In3AlP3Sb (#160) (+2.25% shear strain between [0001] and [11-20]) was studied in PBEsol (remark: without LO-TO splitting), where its maximum zone-center phonon frequency (no LO-TO splitting) equals 346 cm-1.
BaRuNiAs2 (#119) was studied in HSE06 (remark: without LO-TO splitting), where its maximum zone-center phonon frequency (no LO-TO splitting) equals 287 cm-1.